Computed values

a-InGaZnO$_{4}$ (low density, 5.24 g/cc), In atom (neighbours O at 2.08, 2.09, 2.12 and 2.23 Å; H at 1.84 Å; nearest metal Zn at 2.92 Å; 1.84 Å from the defect) at interstitial H (charge -1; as H on metal; nearest metals In at 1.8 Å, In at 1.9 Å, Zn at 2.8 Å, Zn at 3.0 Å and Zn at 3.3 Å) / HSE06 on r²SCAN geometries (remark: such values missed their lab check, which had only other elements; a learned potential made the glass; usually not the lowest form at this charge; includes a lasting rearrangement of the glass) / C_Q (e²qQ/h) of ¹¹⁵In: 224 MHz / EFG asymmetry parameter η: 0.84
TiSi2 [Fddd], randomly placed interstitial N atoms, 11.9 per 100 lattice sites / r²SCAN on PBEsol geometries (remark: a cell changed shape, which a film might not allow) / density of states at the Fermi level: 0.39 states/(eV atom)
m-HfO$_{2}$, substitutional gold impurity at the hafnium site (AuHf), charge +2, spin 1/2, about C1 symmetry, nucleus: Hf with 7 O at 2.02 to 2.24 Å, 2.15 Å from the atom with the most spin / PBEsol on HSE06 geometries / Voronoi spin population of the atom: -0.008 electrons
SiOCH, modeled as methylated amorphous SiO$_{2}$ with 2.8 Si-CH$_{3}$ and 1.4 OH per nm², H2 adsorbed on a full inhibitor layer of octylphosphonic acid (bound by OctPO3H2 + OH* → PC8H18O3* + H2O; 0.7 per nm²), 10 Pa gas pressure, 1.45 nm² cell / transition-state theory on rev-vdW-DF2//r²SCAN+rVV10 (remark: r2SCAN+rVV10 missed its lab check on layers' densities and losses; one patch of a glass that a learned potential made; the slab may have a lower form) / common logarithm of the fraction of sites occupied by the intact molecule at equilibrium at 250 °C, disregarding reactions: -7.5
RuO$_{2}$* → RuO* + O* on Ru(0001) with 3.9 × 10¹⁴ O atoms/cm² present beforehand, lateral cell area: 1.02 nm² / rev-vdW-DF2 (remark: this method missed its lab check on clean surfaces' barriers; the layer rearranges into a higher form than its reference, and a lower one may exist) / E$_{a}$ from the adsorbed reactant: 0.51 eV / activation barrier for the back reaction starting from separately adsorbed products: 0.32 eV